compound, symmetry, functional, remark, result
LaAg3(CN)6·3H2O, P63/mcm, r2SCAN+rVV10, -, electron mass (in the ab plane) 0.38 m_e; electron mass (along c) 15 m_e
Ag3Zn2Ga2, C2/m, r²SCAN, -, states at the Fermi level per eV per atom of its element (Ag 4d) 0.049; states at the Fermi level per eV per atom of its element (Zn 3d) 0.009; states at the Fermi level per eV per atom of its element (Ga 4s) 0.092; states at the Fermi level per eV per atom of its element (Ga 4p) 0.41
Eu1 Na1 O6 Ti2, No. 31, r²SCAN, -, energy above hull 25 meV/atom; cohesive energy 6.11 eV/atom; density 5.45 g/cm³
Bi1 O2 Se1 Y1, No. 11, r²SCAN, -, nearest neighbours (Bi–O) 2.23 Å; nearest neighbours (Y–O) 2.25 Å; nearest neighbours (Y–Se) 2.90 Å
Cl6 Co1 Na1 Ru1, No. 5, HSE06, -, computed band gap 2.05 eV
As1 Fe1 La1 O1, No. 129, r²SCAN, -, quadrupole coupling size (O) 0.596 MHz; highest NQR line (O) 0.169 MHz
Pb1 Te3 Th1, No. 11, r2SCAN+rVV10, -, electron mass (along b) 0.75 m_e; electron mass (at 7° from a) 1.3 m_e; electron mass (at 7° from the normal to the ab plane) 2.2 m_e
As3 Bi1 Se2 Y6, No. 12, r2SCAN+rVV10, -, "electrons per atom (filled shells, Y 4d) 2.0; electrons per atom (filled shells, Bi 6s) 1.5; band centre from the Fermi level (filled shells, Bi 6s) -11.30 eV; electrons per atom (filled shells, Bi 6p) 3.8; band centre from the Fermi level (filled shells, Bi 6p) -2.65 eV; electrons per atom (filled shells, As 4s) 1.5"
Fe2 Mg1 Pd8, No. 12, r²SCAN, -, nearest neighbours (Fe–Pd) 2.59 Å; nearest neighbours (Mg–Pd) 2.67 Å
Au8 Cu1 Si2, No. 71, r²SCAN, -, width of hyperbolic range 0.00 eV; mean interband ε2 from 800 to 2500 nm 45
Mg1 Na2 O8 P2 Sr1, No. 15, r²SCAN, -, mean electron effective mass 0.48 electron masses
Al1 Fe8 Sc3, No. 160, r²SCAN, -, states at the Fermi level per eV per atom of its element (Sc 3d) 0.38; states at the Fermi level per eV per atom of its element (Fe 3d) 0.51; states at the Fermi level per eV per atom of its element (Al 3p) 0.29
Ir2 Sr1 Ta1 Ti1, No. 119, r²SCAN, -, states at the Fermi level per eV per atom of its element (Sr 4d) 0.46; states at the Fermi level per eV per atom of its element (Ti 3d) 1.07; states at the Fermi level per eV per atom of its element (Ta 5d) 0.95; states at the Fermi level per eV per atom of its element (Ir 5d) 0.22
La1 O9 Ta3, No. 62, r²SCAN, -, distance to the next valence band 0.00 eV
A15 W3Si, Pm-3n, r²SCAN, -, field gradient Vzz (W) -6.95 ×10²¹ V/m²; field gradient's asymmetry (W) 0.00; field gradient Vzz (Si) 0.00 ×10²¹ V/m²
La2Pd2Ga3, C2/m, r²SCAN, -, "electrons per atom (filled shells, La 5d) 2.2; band centre from the Fermi level (filled shells, La 5d) -2.25 eV; electrons per atom (filled shells, La 4f) 0.2; band centre from the Fermi level (filled shells, La 4f) -1.87 eV; electrons per atom (filled shells, Pd 4d) 9.2; band centre from the Fermi level (filled shells, Pd 4d) -3.49 eV"
Cu3 Fe1 Pd4, No. 123, r²SCAN, -, absorption of a small sphere in water (400 to 700 nm) 16 μm²/μm³; absorption of a small sphere in water (700 to 1350 nm) 3.1 μm²/μm³
NiPdSe4, P2/m, r2SCAN+rVV10, -, width of hyperbolic range 0.00 eV; mean interband ε2 from 800 to 2500 nm 40
Ca4 O6 Ru1, No. 167, r²SCAN, -, field gradient Vzz (Ru) -19.1 ×10²¹ V/m²; field gradient's asymmetry (Ru) 0.00; quadrupole coupling size (Ru) 212 MHz; highest NQR line (Ru) 63.7 MHz; field gradient Vzz (O) 5.91 ×10²¹ V/m²; field gradient's asymmetry (O) 0.51
Ga3 Ge2 La3 Ru1, No. 189, r²SCAN, "metallic, and in good metals electrons carry most of the heat", bulk over shear modulus 1.83; longitudinal sound speed 4.23 km/s; transverse sound speed 2.38 km/s; mean sound speed 2.64 km/s; Debye temperature 279 K; minimum lattice thermal conductivity 0.63 W/(m K)
Mg2 Pt1 Zn6, No. 164, r²SCAN, -, volume 16.1 Å³ per atom
Co1 Ir1 Mn6, No. 38, r²SCAN, -, field gradient Vzz (Co) 1.33 ×10²¹ V/m²; field gradient's asymmetry (Co) 0.21; quadrupole coupling size (Co) 13.5 MHz; highest NQR line (Co) 2.88 MHz
In2SnTe4, I-4, r2SCAN+rVV10, -, "electrons per atom (filled shells, Te 5s) 1.8; band centre from the valence band top (filled shells, Te 5s) -10.89 eV; electrons per atom (filled shells, Te 5p) 4.3; band centre from the valence band top (filled shells, Te 5p) -2.33 eV"
TlZnAsO4, P21, r²SCAN, -, mean Bader basin volume (Tl) 30.3 Å³; mean Bader basin volume (Zn) 10.9 Å³; mean Bader basin volume (As) 7.8 Å³; mean Bader basin volume (O) 15.9 Å³